Within r²SCAN, tetragonal Mg3BN3 (P4/mmm, No. 123) (+0.75% biaxial strain in the (100) plane) is found to have an energy relative to the unstrained cell of 1.112 meV/atom and a mean in-plane stress, positive in tension of 2.475 GPa.
Sr4ZnCdSi4O2S12 (P-4) (+3% uniaxial strain along [100], other dimensions held) was studied in GGA-PBEsol, where its energy relative to the unstrained cell equals 4.905 meV/atom and its uniaxial stress, positive in tension equals 2.310 GPa.